Computed values

freestanding (100)-oriented HfO2 thin film 6 cation layers thick, cut from the ferroelectric orthorhombic Pca2_1 phase, P ∥ c, 1 × (O → NH) per face, 25 Å² cell
functional: one-shot HSE06 on r2SCAN+rVV10 orbitals and geometries
remark: not checked against measurements; sensitive to the arrangement of H
change in ionisation energy from the bare film (from the bulk band edge, mean of both faces): -1.12 eV